DFT results

We ran DFT (r2SCAN) on a (010) film of NiV2Se4 (about 8 Å thick) and found that its work function is 4.99 eV.
We ran vdW-DF2 on Y<sub>4</sub>SnSiS<sub>2</sub> in I-4m2, tetragonal and found that its calculated bandgap energy is 0.00 eV.
When In-site Er in delafossite copper indium oxide in R-3m, rhombohedral (on 1 of 7 sublattice sites) is calculated with r2SCAN0, the total spin magnetic moment of the cell is 3 μB and the maximum site-projected spin moment is 2.979 μB.
We ran DFT (r2SCAN) on a neutral vacant La site (next to 3 P and 3 S) in La<sub>3</sub>P<sub>2</sub>S in P-3m1, trigonal (vs. pure elements, 54 atoms/cell) (remark: doubtful) and found that its E<sub>f</sub> is 4.31 eV.
When the (001) surface of Mg5In6Al in Immm (13.6 Å film) is calculated with DFT (r2SCAN), the average distance from each atom to its closest neighbor is 3.117 Å, the slab thickness between the outermost nuclei is 11.49 Å and the minimum nearest-neighbour distance is 3.081 Å.
We ran PBEsol+D3 on the Mg<sub>3</sub>Zn<sub>2</sub>In (110) surface in P4/mmm, tetragonal (4.6-Å-thick slab) (remark: doubtful) and found that its electronic DOS in a window of about ±0.2 eV centered on the Fermi energy is 0.543 states/eV per atom.
When the TeSe<sub>5</sub> (100) surface in C2, monoclinic (15.8-Å-thick slab) is calculated with DFT (PBEsol), the surface formation energy is 0.37 J/m².
When In5P4As in R-3m is calculated with PET-MAD-S 1.6 (machine-learned potential), the elastic stiffness constant C<sub>44</sub> is 47.70 GPa, the Hill-averaged Poisson ratio is 0.260, the polycrystalline longitudinal sound velocity is 4.636 km s⁻¹, the polycrystalline shear wave velocity is 2.640 km s⁻¹ and the elastic-constant Debye temperature T<sub>D</sub> is 315.8 K.